Simulation summary

* Ti2CGe MAX phase in P63/mmc, +0.5% biaxial strain in the (10-10) plane: r²SCAN density of electronic states g(E) within roughly 0.2 eV on either side of the Fermi level 0.391 states/eV per atom, strain energy 0.759 meV/atom, average in-plane stress (tensile positive) 1.758 GPa
* Zr2Nb2CN in P2/m: SG4 density of electronic states g(E) within roughly 0.2 eV on either side of the Fermi level 0.422 states/eV per atom
* YAgSSe in Cmm2: HSE (remark: without LO-TO splitting) highest phonon wavenumber at q = 0 (without LO–TO splitting) 293 cm⁻¹
* TiGe in P2_13: r²SCAN formation energy per atom -0.47 eV atom⁻¹
* LiTaOsGe in F-43m, at the lattice parameters of LiTaOsSi: HSE computed bandgap energy 1.19 eV
* MnFeSi8 in Cmmm: GGA-PBEsol frequency of the lowest Γ-point optical mode (negative values denote imaginary frequencies) 133.4 cm⁻¹
* FeAgO4 in I-4: MACE-MPA-0 (machine-learned potential) Voigt–Reuss–Hill shear modulus 16.55 GPa, Young's modulus E in the Hill approximation 41.06 GPa, c11 70.79 GPa, c12 -7.34 GPa, c13 19.39 GPa, c33 34.43 GPa
* Ga2AlP2As in P-3m1: r²SCAN formation energy per atom -0.14 eV atom⁻¹
* Ti3MoAl4 in C2/m: r²SCAN resistivity ρ at 300 K 23.6 micro-ohm cm
* Na2LiTaS4 in P-42m: HSE lattice constant a 6.906 Å, lattice parameter c 6.111 Å, crystal density 2.063 g/cm3, mean nearest-neighbour distance 2.447 Å, shortest Li–X distance (X in the first shell) 2.504 Å, maximum first-shell bond length around lithium 2.504 Å
* Mg2SnPb3As4 in Pm: AM05 density of electronic states g(E) within roughly 0.4 eV on either side of the Fermi level 0.262 states/eV per atom
* TaAsP in P-1: PET-MAD-S 1.6 (machine-learned potential) ω_max(Γ) of the simulation cell 349.5 cm⁻¹
* SrAsH in R3m, at the lattice parameters of SrPH: GGA-PBEsol computed minimum direct band gap 1.347 eV
* Ag2LiRhH6 in P-3m1: LDA relative permittivity εr (electronic contribution, averaged over directions) 5.502, long-wavelength index of refraction (isotropic average) 2.346
* InTaO4 in I4_1md: GGA-PBEsol frequency of the lowest Γ-point optical mode (negative values denote imaginary frequencies) 72.34 cm⁻¹, average κL at 300 K 8.881 W/m-K, lattice contribution to the thermal conductivity normal to the c axis at 300 K 8.272 W/m-K, c-axis component of the lattice thermal conductivity tensor at 300 K 10.10 W/m-K, lattice thermal conductivity (κxx + κyy + κzz)/3 at 300 K with one isotope per element 8.884 W/m-K
* MgVN2 in R-3m: GGA-PBEsol density of electronic states g(E) within roughly 0.2 eV on either side of the Fermi level 0.590 states/eV per atom, mean Fermi velocity ⟨vF⟩ 2.932 10⁵ m/s, Voigt–Reuss–Hill shear modulus 170.7 GPa, Young's modulus E in the Hill approximation 412.3 GPa, c11 488.3 GPa, c12 107.6 GPa